Computed values

With HSE06, we obtain for PdPt3Zn4 [P4/mmm] (on the lattice of PdAu3Zn4) (remark: without LO-TO splitting) a highest zone-center phonon of 173 cm⁻¹.
With r2SCAN, we obtain for NH4At [Imm2] (+2% biaxial strain in the (001) plane) (remark: without LO-TO splitting) a highest zone-center phonon of 3430 cm⁻¹.
Calculations on RbVCl6 [R-3] with PBEsol (remark: without LO-TO splitting) yield a highest zone-center phonon of 343 cm⁻¹.
Calculations on Sn3S2Se4 [P-3m1] (on the lattice of Zr3S2Se4) with r²SCAN+rVV10 (remark: without LO-TO splitting) yield a highest zone-center phonon of 337 cm⁻¹.